DFT results

transition-state theory on rev-vdW-DF2//r²SCAN+rVV10 run on a-Si3N4 with an areal density of 4.3 per nm² for NH2 and 4.3 per nm² for NH, tetrakis(dimethylamido)hafnium adsorbed on a full inhibitor layer of butyltrihydroxysilane (bound by Si(nBu)(OH)3 + NH2* → SiC4H11O3* + NH3; 3.4 per nm²), 1.16 nm² cell (remark: not checked against measurements; one patch of a glass that a learned potential made; the slab has a lower form; with estimated vibrations) finished: decadic logarithm of the molecular desorption rate constant in s⁻¹ at 150 °C = 12.5
transition-state theory on rev-vdW-DF2//r²SCAN+rVV10 run on clean Ru(0001), tetrakis(dimethylamido)hafnium adsorbed on a full inhibitor layer of hexafluoroacetylacetone (enol) (bound by Hhfac → C5HO2F6* + ½ H2; 2.5 per nm²), 1.57 nm² cell (remark: not checked against measurements; with estimated vibrations) finished: decadic logarithm of the molecular desorption rate constant in s⁻¹ at 150 °C = 11.8
transition-state theory on HSE06-D3(BJ)//r²SCAN+rVV10 run on amorphous Al2O3 with 7.2 OH per nm², tricarbonyl(trimethylenemethane)ruthenium adsorbed on a full inhibitor layer of aniline (bound by aniline + OH* → C6H6N* + H2O; 4.5 per nm²), 1.11 nm² cell (remark: not checked against measurements; one patch of a glass that a learned potential made; the slab has a lower form; with estimated vibrations) finished: decadic logarithm of the molecular desorption rate constant in s⁻¹ at 150 °C = 12.9
transition-state theory on rev-vdW-DF2//r²SCAN+rVV10 run on amorphous HfO2 with 6.7 OH per nm², tetrakis(ethylmethylamido)hafnium adsorbed on a full inhibitor layer of butanethiol (bound by BuSH + OH* → C4H9S* + H2O; 3.3 per nm²), 1.19 nm² cell (remark: not checked against measurements; one patch of a glass that a learned potential made; with estimated vibrations) finished: decadic logarithm of the molecular desorption rate constant in s⁻¹ at 150 °C = 12.6
transition-state theory on rev-vdW-DF2//r²SCAN+rVV10 run on clean TiN(100), tricarbonyl(2,3-dimethylbutadiene)ruthenium adsorbed on a full inhibitor layer of 3-hexyne (bound by hexyne → C6H9* + ½ H2; 2.8 per nm²), less one molecule per cell,, 1.78 nm² cell (remark: not checked against measurements; its electronic state is in doubt; the adsorbed precursor has a lower state, perhaps behind a barrier; with estimated vibrations) finished: decadic logarithm of the molecular desorption rate constant in s⁻¹ at 150 °C = 11.3
transition-state theory on optB88-vdW//r²SCAN+rVV10 run on model native oxide of Cu: Cu2O(100), bridging OH coverage 5.6 per nm², tetrakis(dimethylamido)hafnium adsorbed on a full inhibitor layer of acetylacetone (enol) (bound by Hacac + OH* → C5H7O2* + H2O; 2.8 per nm²), 1.43 nm² cell (remark: not checked against measurements; with estimated vibrations) finished: decadic logarithm of the molecular desorption rate constant in s⁻¹ at 150 °C = 11.0, decadic logarithm of the molecular desorption rate constant in s⁻¹ at 250 °C = 12.5
transition-state theory on optB88-vdW//r²SCAN+rVV10 run on clean W(110), bis(tert-butylimido)bis(dimethylamido)molybdenum adsorbed on a full inhibitor layer of butylphosphonic acid (bound by BuPO3H2 → PC4H10O3* + ½ H2; 5.4 per nm²), 1.48 nm² cell (remark: not checked against measurements; the reference layer relaxed to a lower form; with estimated vibrations) finished: decadic logarithm of the molecular desorption rate constant in s⁻¹ at 150 °C = 9.3, decadic logarithm of the molecular desorption rate constant in s⁻¹ at 250 °C = 11.3, decadic logarithm of the molecular desorption rate constant in s⁻¹ at 350 °C = 12.6
transition-state theory on HSE06-D3(BJ)//r²SCAN+rVV10 run on alpha-cristobalite SiO2(101) with a surface Cl concentration of 4.9 atoms nm⁻², tricarbonyl(trimethylenemethane)ruthenium adsorbed, 1.63 nm² cell (remark: not checked against measurements) finished: decadic logarithm of the molecular desorption rate constant in s⁻¹ at 150 °C = 12.6
transition-state theory on rev-vdW-DF2//r²SCAN+rVV10 run on Si(100)-(2×1) with two H per dimer, one on each dimer atom, bis(cyclopentadienyl)dihydridomolybdenum adsorbed, 1.18 nm² cell (remark: not checked against measurements) finished: decadic logarithm of the molecular desorption rate constant in s⁻¹ at 150 °C = 12.5
transition-state theory on optB88-vdW//r²SCAN+rVV10 run on clean Co(0001), HfCl4 adsorbed on a full inhibitor layer of ethanol (bound by EtOH → C2H5O* + ½ H2; 5.4 per nm²), less one molecule per cell,, 1.47 nm² cell (remark: not checked against measurements; it binds more strongly between the inhibitors; rates may be too high at low temperature; the reference layer relaxed to a lower form; with estimated vibrations) finished: decadic logarithm of the molecular desorption rate constant in s⁻¹ at 150 °C = 12.4
transition-state theory on optB88-vdW//r²SCAN+rVV10 run on clean Pt(111), inhibitor layer of aniline (bound by aniline → aniline*), 1.67 nm² cell, 0.6 molecules per nm² (remark: r2SCAN+rVV10 missed its lab check on layers' densities and losses) finished: decadic logarithm of the molecular desorption rate constant in s⁻¹ at 150 °C = -5.8, decadic logarithm of the molecular desorption rate constant in s⁻¹ at 250 °C = -0.9, decadic logarithm of the molecular desorption rate constant in s⁻¹ at 350 °C = 2.4, decadic logarithm of the molecular desorption rate constant in s⁻¹ at 450 °C = 4.7
transition-state theory on rev-vdW-DF2//r²SCAN+rVV10 run on bare C54-TiSi2(001) slab, tricarbonyl(trimethylenemethane)ruthenium adsorbed on a full inhibitor layer of (dimethylamino)trimethylsilane (bound by SiMe3(NMe2) → SiC3H9* + C2H6N*; 1.3 per nm²), 1.57 nm² cell (remark: not checked against measurements; the slab has a lower form; with estimated vibrations) finished: decadic logarithm of the molecular desorption rate constant in s⁻¹ at 150 °C = 12.9
transition-state theory on r²SCAN+rVV10 run on hydroxylated monoclinic ZrO2(-111), with 4.5 bridging OH per nm², tetrakis(dimethylamido)zirconium adsorbed on a full inhibitor layer of (dimethylamino)trimethylsilane (bound by SiMe3(NMe2) + H* → SiC3H9* + C2H7N; 3.0 per nm²), 1.33 nm² cell (remark: not checked against measurements; with estimated vibrations) finished: decadic logarithm of the molecular desorption rate constant in s⁻¹ at 150 °C = 11.8
transition-state theory on rev-vdW-DF2//r²SCAN+rVV10 run on amorphous MoO3 with an OH density of 4.1 nm⁻², as a model of native Mo oxide, tetrakis(tert-butoxo)hafnium adsorbed, 1.46 nm² cell (remark: not checked against measurements; one patch of a glass that a learned potential made) finished: decadic logarithm of the molecular desorption rate constant in s⁻¹ at 150 °C = 11.1
transition-state theory on optB88-vdW//r²SCAN+rVV10 run on clean Cu(111), trichloro(cyclopentadienyl)hafnium adsorbed on a full inhibitor layer of butanethiol (bound by BuSH → C4H9S* + ½ H2; 6.1 per nm²), 1.48 nm² cell (remark: not checked against measurements; with estimated vibrations) finished: decadic logarithm of the molecular desorption rate constant in s⁻¹ at 150 °C = 12.8